First-principles data

r²SCAN run on TiN, diffusion of the As_{N}-V_{N} complex, path: the lowest for long-range travel (remark: not checked against measurements) finished: migration barrier = 3.55 eV
HSE run on cubic Y2O3 (space group Ia-3), N migration by the vacancy mechanism, path: the lowest for long-range travel, on O's site, paired with a vacancy of O, charge +1 (remark: not checked against measurements) finished: migration barrier = 1.43 eV
RPBE on r2SCAN geometries run on Ti5Si3 (space group #193), Cu_{i} migration (remark: not checked against measurements) finished: migration barrier (along [001]) = 0.26 eV, migration barrier (in all three dimensions) = 2.58 eV, solution energy at the highest saddle (against bulk Cu) = 1.57 eV
GGA-PBEsol run on β-Ga2O3 (space group C2/m), Pd migration by the interstitial mechanism, path: the lowest for long-range travel along one line, charge +2 (remark: not checked against measurements) finished: migration barrier = 1.13 eV
GGA-PBEsol run on CuAu-type In0.5Ga0.5As, Ge_{i} migration, an ordered alloy, path: the lowest for long-range travel within one plane, charge +2 (remark: not checked against measurements) finished: migration barrier = 1.15 eV
HSE run on Si2N2O (space group Cmc21), F migration by the interstitial mechanism, path: the lowest for long-range travel along one line, charge -1 (remark: not checked against measurements) finished: migration barrier = 0.97 eV, migration volume (positive if pressure raises the barrier) = 1.6 Å³, slope of the migration barrier with tensile biaxial strain in the (001) plane = -39 meV/%, slope of the migration barrier with tensile strain under uniaxial stress along [100] = -67 meV/%
r²SCAN run on V adatom on D0_22 Al3V(101) (Al-terminated), most stable bulk-truncated termination (remark: this method missed its lab check on pure metals' adatoms; its lowest form is V on Al's site plus Al adatom; uses lower magnetic states in which it wasn't relaxed; this ideal face wouldn't be stable in equilibrium) finished: migration barrier (along [010]) = 1.39 eV, activation energy of diffusion, formation plus migration (along [010], stoichiometric crystal at 300 °C) = 1.64 eV, saddle-point energy relative to the unreconstructed defect (along [010]) = 0.89 eV
PBEsol on r2SCAN geometries run on HfN (space group #225), Ni_{i} migration (remark: not checked against measurements) finished: migration barrier (in all three dimensions) = 0.52 eV, solution energy at the highest saddle (against bulk Ni) = 6.97 eV, energy of the true interstitial above the lowest form, where it takes a host atom's site = 0.02 eV, migration barrier as a true interstitial, never resting on a host atom's site = 0.50 eV
r²SCAN run on NiAl (space group #221), Ni vacancy diffusion, matrix self-diffusion (remark: not checked against measurements; an upper bound; activation energies built on it missed their lab check) finished: migration barrier (in all three dimensions) = 2.82 eV
r²SCAN run on alpha-Al2O3 (space group #167), diffusion of the Cl_{O}-V_{O} complex, path: the lowest for long-range travel within one plane, charge +1 (remark: a doubtful electronic state; not checked against measurements) finished: migration barrier = 4.82 eV
GGA-PBEsol run on fluorite-type CoSi2, diffusion of the Ag_{Co}-V_{Co} complex, path: the lowest for long-range travel (remark: not checked against measurements) finished: migration barrier = 2.31 eV, migration volume (positive if pressure raises the barrier) = 4.4 Å³, slope of the migration barrier with tensile biaxial strain in the (001) plane (minimum over orientations) = -79 meV/%, slope of the migration barrier with tensile biaxial strain in the (001) plane (maximum over orientations) = 27 meV/%, slope of the migration barrier with tensile strain under uniaxial stress along [100] (minimum over orientations) = -56 meV/%, slope of the migration barrier with tensile strain under uniaxial stress along [100] (maximum over orientations) = 10 meV/%
RPBE run on CuAl2 (space group #140), Al_Cu-V_Cu pair (remark: the same calculation in r2SCAN missed its lab check on diffusion in compounds) finished: migration barrier (in the basal plane) = 1.29 eV, activation energy of diffusion, formation plus migration (in the basal plane, stoichiometric crystal at 300 °C) = 2.59 eV, migration barrier (along c) = 0.75 eV, activation energy of diffusion, formation plus migration (along c, stoichiometric crystal at 300 °C) = 2.05 eV